Task: estimate the r2SCAN on r2SCAN+rVV10 geometries result for a surface Ta atom (bonded to H and 10 Ta; level with the adsorbate-free surface's top heavy atom; one of 2 alike) beside reacted AlMe2(OiPr) (split into C5H12AlO (on Ta) and H (on Ta)) on bare Ta(110) slab (adsorbed at a surface density of 0.81 × 10¹⁴ per cm²) (remark: other products may be lower).
Answer: Ta Bader charge (ground state) 0.05 e, Ta Bader charge (core-hole state, incl. hole charge) -0.65 e and highest minus lowest initial-state Ta 4f7/2 core-level shift (CLS) among like atoms 0.19 eV

Q: What does r2SCAN meta-GGA give for a Ta atom (bonded to 5 N at 2.22 to 2.28 Å; 1.8 Å from the defect's centre; 4.4 Å into the electrode from the electrode's outer plane) at an N vacancy (4.4 Å into the electrode from the electrode's outer plane) in a stack of amorphous Al2O3 between TaN(001) electrodes with 4.8 more O per nm² (remark: one small model of the interface; the stack has a lower, rebuilt form)?
A: The Ta Bader charge (ground state) is 1.47 e.